DFT results

r2SCAN+rVV10 with HSE06 band edges run on Ba2InSbSe5 (#36), F substitutional on Se, 4a (0, 0.28, 0.03) (remark: By its imaginary polar vibration the perfect crystal would distort at 0 K, and these numbers are for the undistorted form) finished: N_unpaired (q = +1) = 0.00, N_unpaired (q = 0) = 1, N_unpaired (q = -1) = 0.00
r2SCAN with HSE06 band edges run on Sr2SmSbO6 (#14), Si substitutional on Sb, under the most favorable growth conditions for the defect (remark: further charges may be stable) finished: defect formation enthalpy with the Fermi energy at midgap = 2.30 eV
HSE06 run on 4H-SiC (P63mc), C on Si's site next to a vacancy of Si (remark: C_Si–v_Si can rearrange into a lower defect; another spin is within 0.1 eV) finished: μ_spin(q = 0) = 0 Bohr magnetons, μ_spin(q = -1) = 3 Bohr magnetons, μ_spin(q = -2) = 2 Bohr magnetons
r2SCAN+rVV10 with HSE06 band edges run on Ag2CdSnSe2S2 (#42), Ce substitutional on Cd (remark: further charges may be stable) finished: N_unpaired (q = +1) = 1
r2SCAN run on barium yttrium oxide (#62), neutral O vacancy, Wyckoff position 4c at (0.38, 0.25, 0.52), O-rich limit finished: formation energy E_f = 7.01 eV
r2SCAN+rVV10 with HSE06 band edges run on Ag2In2Se3S (#5), Se vacancy, 4c position, (x, y, z) = (0.24, 0.24, 0.24), growth chemical potentials minimizing the defect's E_form finished: defect formation energy ΔH_D,q (q = +2, E_F = E_V) = 1.26 eV, defect formation energy ΔH_D,q (q = 0, E_F = E_V) = 1.51 eV, defect formation energy ΔH_D,q (q = -1, E_F = E_V) = 2.83 eV
r2SCAN+rVV10 with HSE06 band edges run on C3H12NNaO8P2 (#2), O vacancy, chemical potentials from equilibrium with the compound's decomposition products, position 2i, (x, y, z) = (0.4, 0.34, 0.58) (remark: further charges may be stable) finished: defect formation energy ΔH_D,q (q = 0, E_F = E_V) = 1.15 eV, defect formation energy ΔH_D,q (q = -1, E_F = E_V) = 7.43 eV, defect formation energy ΔH_D,q (q = -2, E_F = E_V) = 12.00 eV
r2SCAN run on U2Ir2Sn (#127), (100) face, top layer a half layer of Sn, then Ir finished: vacuum work function = 4.08 eV
r2SCAN run on indium gallium zinc oxide (#10), pair made of a N substitutional on O and a Mg substitutional on Zn, ordered mixed crystal (remark: Mg_Zn–N_O(+4) has rearranged away from the named sites; Mg_Zn–N_O(+4) may not be converged) finished: ε(+4/0) − E_v = -0.14 eV
r2SCAN with HSE06 band edges run on MgGa2GeN4 (#121), antisite Ga on the Ge sublattice (remark: further charges may be stable) finished: E_ZPL (electron capture, initial charge 0) = 2.61 eV, Franck–Condon relaxation energy on electron trapping by the 0 charge state = 0.48 eV, ⟨ħω⟩ (e⁻ capture, initial q = 0) = 61 meV, lower bound on the electron–phonon coupling strength (Huang–Rhys S) for electron capture at defect charge 0 = 7.9, classical barrier for nonradiative electron capture in the 0 charge state = 2.35 eV, PL peak position for radiative electron capture by the 0 charge state = 2.13 eV
r2SCAN run on Mn2Au (#139), (001) face, top layer Mn, then Au finished: E_surf = 1.66 J/m2
r2SCAN run on 6H-barium ruthenium trioxide, (0001) face, top layer a half layer of Ru, then 3 O finished: displacement of surface ruthenium atoms away from the middle of the slab = -0.60 angstrom
HSE06 run on kagome-staircase nickel orthovanadate, (010) face, top layer a half layer of NiO2, then NiVO2, from the bulk band edges finished: ionization potential (IP) = 7.32 eV
r2SCAN run on Tb3GaO6 (Cmc21), (110) surface, ending in O over Tb finished: displacement of surface oxygen atoms away from the middle of the slab = -0.22 angstrom
r2SCAN run on CoNiSi (#62), (100) face, top layer Co, then Ni finished: displacement of surface cobalt atoms away from the middle of the slab = -0.22 angstrom
r2SCAN with HSE06 band edges run on AgCu2PS4 (#121), Cu vacancy finished: ε(0/−1) − E_v = 0.10 eV, E_c − ε(0/−1) = 2.43 eV